Computed values

With DFT (PBEsol), we obtain for Fe₃Ni₅ in Cmmm a bulk elastic modulus of 222 GPa.
Calculations on V₄C₂PS in P6̄m2 with PET-OMAD-S (machine-learned potential) yield a bulk elastic modulus of 212 GPa.
Calculations on Zr₉Mo₄O₃ in P6₃/mmc with DFT (PBEsol) yield a bulk elastic modulus of 170 GPa.
Calculations on Ca3Y3AsP2S3 in Cm with PET-MAD-S 1.6 (machine-learned potential) yield a bulk elastic modulus of 62 GPa.
Calculations on Cs₄BeAs₂ in R3̄m with DFT (PBEsol) yield a bulk elastic modulus of 14 GPa.
With MACE-MPA-0 (machine-learned potential), we obtain for YTaN2O in Pmc21 a bulk elastic modulus of 120 GPa.
Calculations on MnIn in P4/mmm with DFT (PBEsol) yield a bulk elastic modulus of 97 GPa.
Calculations on WMo2Si6 in Fmmm with DFT (PBEsol) yield a bulk elastic modulus of 224 GPa.